Crystal	Case	Theory	Remark	Result
As_2O≡Ga• centre near the interface of Al₂O₃ on cation-terminated In₀.₅Ga₀.₅As(001)	0.5 Å into the In0.5Ga0.5As from interface 2, the lower cation-terminated (001) face of In0.5Ga0.5As against Al2O3, total charge 0, reaction: Ga• + H2S → Ga-SH + H	r²SCAN+rVV10	one path at one site in one model; the released atom ends up bonded, not free; not checked against measurements	relative energy of the initial state (zero: separated neutral dangling bond and H₂S gas molecule) -0.56 eV; saddle-point energy relative to the neutral dangling bond and H₂S at infinite separation 0.34 eV
•Si≡SiO2 dangling-bond center close to the interface between SiO₂ and (110)-oriented Si₀.₇₅Ge₀.₂₅ biaxially strained to Si	1.4 Å into the amorphous SiO2 from interface 1, total charge 0, reaction: Si• + H2S → Si-SH + H	RPBE	one path at one site in one model; the bonds that change differ from those named; the released atom ends up bonded, not free; may include a change elsewhere in the stack; not checked against measurements	relative energy of the initial state (zero: separated neutral dangling bond and H₂S gas molecule) 1.58 eV; saddle-point energy relative to the neutral dangling bond and H₂S at infinite separation 1.72 eV; EFS relative to neutral DB + H₂S(g) 0.30 eV